Simulation summary

Calculations on a neutral Al-on-As antisite (next to 1 Al, 1 As and 2 In) in InAlAs2 in Amm2 (48-atom cell) with PBEsol yield a density of states within about 0.4 eV of the Fermi level of 0.299 states/eV per atom.

Calculations on ZrPd2Cu in Pmmn with PBEsol yield an elastic Debye temperature of 337.1 K.

With r2SCAN+rVV10, we obtain for the (100) facet of VCr7 in I4/mmm (6.0 Å thick film) a surface energy of 3.94 J/m2.

Calculations on Pb2Sn2Te3S in P4/mmm with MS1 (remark: doubtful: the cell and its end members may not have kept one structure) yield an energy of mixing from PbSnS2 and PbSnTe2 in the P4/mmm structure of 60.09 meV/atom.

Calculations on the (0001) facet of americium(III) chloride in P6_3/m (8.2 Å thick film) with HSE06 (remark: doubtful) yield a theoretical band gap of 2.22 eV.

With LDA, we obtain for an As_Se center (site 2 of 2) in Pb3SSeTe in P3m1 (1 out of 6) (remark: doubtful) a net spin moment of the cell of 0.458 μB and a largest spin moment on one atom of 0.059 μB.

With HSE06, we obtain for an O_i (q = 0) center in titanium orthosilicate in P-42_1m (relative to the pure elements, supercell of 48 atoms) a formation energy of 2.69 eV.

With r²SCAN, we obtain for Ru2Ir2Co in R3m (remark: doubtful) an elastic constant C44 of 149.7 GPa, a Poisson's ratio (Hill average) of 0.250, a longitudinal speed of sound in a polycrystal of 5.883 km/s, a transverse speed of sound in a polycrystal of 3.395 km/s and an elastic Debye temperature of 472.3 K.

With PBEsol, we obtain for a Cu_i (q = 0) center in RaGa2SiSe6 in P1 (relative to the pure elements, supercell of 30 atoms) a formation energy of 1.84 eV.

With EV93, we obtain for a V_Ba (q = 0) center in Ba2SrUO6 in R-3 (cell size N_atoms = 30) a net spin moment of the cell of 1.999 μB and a largest spin moment on one atom of 0.161 μB.

Calculations on β-As2Te3 in R-3m with HSE06+D3 yield an electron effective mass of 0.06 m_e. In experiments on As2Te3 (C2/m), the electron mass is 0.36 m_e (300 K).

Calculations on platinum in I4/mmm with HSE06 yield a density of states within about 0.4 eV of the Fermi level of 1.191 states/eV per atom.

With HISS, we obtain for the (110) facet of Sr2AuN in P2_1/m (8.9 Å thick film) a theoretical smallest direct gap of 0.587 eV.

With r2SCAN+D3(BJ), we obtain for an In_Sn center (next to 6 S) in Sn5S6Se4 in Cm (1 out of 10) a lattice constant a of 13.43 Å, a lattice constant b of 3.735 Å, a mean distance from the doped site to its 6 nearest neighbours of 2.630 Å and a change in volume per atom of -2.090 %.

Calculations on the (100) surface of Pd3Te2 in Cmcm (5.8 Å film) with r²SCAN yield a surface energy of 0.59 J/m2.

Calculations on Tl2SnF2Cl4 in C2/m with r2SCAN+rVV10 yield a lattice constant a of 8.996 Å, a lattice constant b of 9.866 Å and a lattice constant c of 6.656 Å.